Simulation summary

compound & case & functional & remark & initial-state energy relative to the isolated neutral passivated site and gas-phase HF [eV] \\
\hline
a Ge dangling bond (backed by two Ge and one O) near the interface of Al2O3 on Ge(001) & 0.3 Å into the Ge from interface 2, the lower (001) face of Ge against Al2O3, total charge 0, reaction: Ge-H + HF → Ge-F + H2 & HSE06 & one path at one site in one model; the reactants have a lower arrangement; not checked against measurements & 0.35 \\